Computed values

When orthorhombic Al(SeH)Se in Pma2 is calculated with r²SCAN+rVV10 shifted to the HSE06 gap, the optical absorption edge at 1 μm⁻¹ (direct transitions only) is 3.88 eV, the theoretical absorption threshold measured from the band-gap energy is 0.07 eV, the optical absorption edge at 10 μm⁻¹ (direct transitions only) is 4.37 eV, the optical absorption coefficient for vertical transitions at a wavelength of 589 nm is 0.00 per μm and the ideal solar cell efficiency for a 0.5 μm thick absorber with direct absorption only is 0.1 %.
When Ir-193 Mossbauer data on orthorhombic Ir6ZnGa5 in Immm is calculated with DFT-r2SCAN, the average isomer shift relative to Ir metal is -1.25 mm/s.